First-principles data

indium monophosphide (space group No. 216), tensile axis ∥ [111], all other σ_ij = 0; DFT-r2SCAN (remark: on a k-mesh that may miss the band edges); theoretical band gap (at 12.5% tensile strain) 0.00 eV; theoretical band gap (at 15% tensile strain) 0.00 eV; theoretical band gap (at 16.4% tensile strain) 0.00 eV; theoretical band gap (at 17.5% tensile strain) 0.00 eV; theoretical band gap (at 18.8% tensile strain) 0.00 eV; theoretical band gap (at 20% tensile strain) 0.14 eV
CrB-type nickel monoboride, r2SCAN-relaxed structure, a < c < b; LAK + Boltzmann transport with a constant mean free path (remark: the same calculation in r2SCAN missed its lab check); ordinary weak-field Hall coefficient at 295 K (negative if electron-like) (field along a) 0.807 ×10⁻¹⁰ m³/C; ordinary weak-field Hall coefficient at 295 K (negative if electron-like) (field along b) 3.05 ×10⁻¹⁰ m³/C; ordinary weak-field Hall coefficient at 295 K (negative if electron-like) (field along c) 0.639 ×10⁻¹⁰ m³/C; ordinary weak-field Hall coefficient at 295 K (negative if electron-like) (averaged over directions) 1.50 ×10⁻¹⁰ m³/C
electron-impact dissociative attachment of ZnCl2(C2H4) gas forming ZnCl(C2H4) and Cl⁻; PBE0-D3(BJ)//ωB97X-D3(BJ) (remark: not checked against measurements); thermochemical threshold energy at 0 K 0.55 eV
elemental silicon, boron at a substitutional site paired with sulfur at a substitutional site (BSi–SSi), q = 0, S = 1/2, approximately C_3v symmetry; PBEsol on HSE06 geometries (remark: probably depends on the cell's size); net spin on all the B atoms 0.17 electrons; net spin on all the S atoms 0.03 electrons; net spin on all the Si atoms 0.80 electrons
intermetallic IrAl (space group No. 221), iridium self-interstitial (Ir_i); RPBE + transition-state theory with r²SCAN vibrations (remark: the same calculation in r2SCAN missed its lab check on diffusion in compounds); log10 of the defect's own diffusion coefficient in cm²/s at 300 °C -6.9
AlN(0001) surface with 3/4 ML NH2 and 1/4 ML NH3 atop Al, after substitution of Br for 3.0 NH2 per nm², reaction NH2(surface) + HBr(g) → Br(surface) + NH3(g), simulation cell with a 1.00 nm² cross-section parallel to the surface; rev-vdW-DF2//r²SCAN+rVV10 (remark: not checked against measurements; a rebuilt layer, which a real surface needn't reach; the polar slab has an unscreened field); mean reaction energy (from zero up to this coverage) -0.83 eV; mean reaction energy (from 1.0 per nm² up to this coverage) -0.81 eV
bare W(110) surface, reaction C2H3O2* → C2H3O* + O* at a full inhibitor layer of acetic acid (bound by AcOH → C2H3O2* + ½ H2; 7.4 per nm²), cell footprint 1.48 nm²; rev-vdW-DF2//r²SCAN+rVV10 (remark: r2SCAN+rVV10 missed its lab check on layers' densities and losses; the products may lie far above their lowest places); reaction energy (to the adsorbed products) 1.94 eV
polar orthorhombic (Pca21) ZrO2 with Ge on 6.25% of the cation sites, film orientation (111), biaxial strain +1%, one Zr30Ge2O64 SQS, switching path: uniform, polar ↔ spacer layer swap; r²SCAN+rVV10 (remark: not checked against measurements); switching barrier 13.2 meV per formula unit; energy of the reversed state relative to the start, with the dopants left in place 0.0 meV per formula unit; spontaneous polarization (half the charge switched along c) 40.2 μC/cm²; spontaneous polarization (normal to the film) 23.2 μC/cm²